{"formula": "Cu(111) (clean)", "case": "gain peak (mostly the C-O stretch of CO bonded to Mo; the highest in wavenumber of 3 such) in the infrared difference spectrum (after less before, reacting groups only, field normal to the surface, 20 cm-1 line width) of the step Mo(CO)6 → Mo(CO)5* + CO*, cell area 0.9 nm²", "xc": "r2SCAN+rVV10", "remark": "such values missed their lab check in r2SCAN+rVV10; the product may have lower forms", "harmonic normal-mode frequency [cm⁻¹]": 2106}
{"formula": "Pd_Cu substitutional defect in amorphous Cu₅₀Ta₅₀", "case": "unweighted average over sites", "xc": "PBEsol on r2SCAN geometries", "remark": "not checked against measurements; a learned potential made the glass; only 2 sites gave a value", "substitution energy relative to bulk Pd and bulk Cu [eV]": -0.64}
{"formula": "gas-phase abstraction Cu(P(CH3)3)(acac) + CH3 → Cu(CH3C(O)CHC(CH2)O)(P(CH3)3) + CH4", "case": "acac: acetylacetonate", "xc": "PBE0-D3(BJ)//ωB97X-D3(BJ)", "remark": "the same calculation in ωB97M-V missed its lab check on activation energies", "ΔH‡ (298 K, doublet path, vs. separated reactants) [kJ/mol]": 25.4}
{"formula": "alpha-quartz SiO₂", "case": "Kᵢ-C_O pair, charge +1, spin 1, about C1 symmetry, nucleus: Si with 3 O at 1.61 to 1.63 Å and 1 C at 1.82 Å, 1.82 Å from the atom with the most spin", "xc": "DD-PBE0 on HSE06 geometries", "remark": "the isotropic part lacks core polarization", "isotropic ²⁹Si hyperfine parameter A_iso [MHz]": 36.7, "²⁹Si anisotropic HFCC A_aniso (A∥ = A_iso + 2A_aniso) [MHz]": 1.77}